Calculations on the gas-phase protonolysis transition state [VOCl₃ + HN(CH₃)₂ → VO(N(CH₃)₂)Cl₂ + HCl] (on the singlet surface) with ωB97X-D3(BJ) yield a H-Cl distance (forming bond) of 1.49 Å and a H-Cl Mayer bond order (forming bond) of 0.64. Calculations on the gas-phase protolysis RhCl3 + CH3CH(CH3)OH → Rh(CH3CH(CH3)O)Cl2 + HCl with ωB97X-D3(BJ) yield a H-Cl distance (new bond in the second product) of 1.28 Å and a H-Cl Mayer bond order (new bond in the second product) of 0.99. Calculations on the pre-reaction complex of the gas-phase protolysis Ti(CH₃)Cl₃ + (CH₃)₂NNH₂ → Ti(CH₃N(CH₃)NH)(CH₃)Cl₂ + HCl (singlet spin state) with ωB97X-D3(BJ) yield a H-Cl distance (bond that the reaction forms) of 2.75 Å and a H-Cl Mayer bond order (bond that the reaction forms) of 0.00. Calculations on the transition state of the gas-phase protolysis Ti(CH3)Cl3 + HI → Ti(CH3)Cl2I + HCl (singlet path) with ωB97X-D3(BJ) yield a H-Cl distance (forming bond) of 1.70 Å and a H-Cl Mayer bond order (forming bond) of 0.29. With ωB97X-D3(BJ), we obtain for the transition state for conversion of RhCl₃ and H₂O₂ into Rh(OOH)Cl₂ and HCl by homogeneous vapor-phase protonolysis (on the singlet surface) a H-Cl distance (forming bond) of 1.56 Å and a H-Cl Mayer bond order (forming bond) of 0.52. With ωB97X-D3(BJ), we obtain for the pre-reaction complex of the gas-phase protolysis HfCl₄ + CH₃C(O)OH → Hf(CH₃C(O)O)Cl₃ + HCl (singlet spin state) a H-Cl distance (bond that the reaction forms) of 2.10 Å and a H-Cl Mayer bond order (bond that the reaction forms) of 0.14. Calculations on the transition state for conversion of WCl₅I and HI into WCl₄I₂ and HCl by homogeneous vapor-phase protonolysis (on the singlet surface) with ωB97X-D3(BJ) yield a H-Cl distance (forming bond) of 1.74 Å and a H-Cl Mayer bond order (forming bond) of 0.26. Calculations on the transition state for conversion of Nb(OH)₃Cl₂ and H₂O into Nb(OH)₄Cl and HCl by homogeneous vapor-phase protonolysis (singlet pathway, elementary step 1 of 2) with ωB97X-D3(BJ) yield a H-Cl distance (bond that the reaction forms) of 1.95 Å and a H-Cl Mayer bond order (bond that the reaction forms) of 0.23. With ωB97X-D3(BJ), we obtain for the transition state of the gas-phase protolysis VCl4 + H2O2 → V(OOH)Cl3 + HCl (doublet path) a H-Cl distance (forming bond) of 1.51 Å and a H-Cl Mayer bond order (forming bond) of 0.56. With ωB97X-D3(BJ), we obtain for the initial complex formed by YCl₃ and SiH₂Cl₂ en route to Y(SiHCl₂)Cl₂ and HCl via gas-phase silylation (singlet spin state) a H-Cl distance (bond that the reaction forms) of 3.12 Å and a H-Cl Mayer bond order (bond that the reaction forms) of 0.00.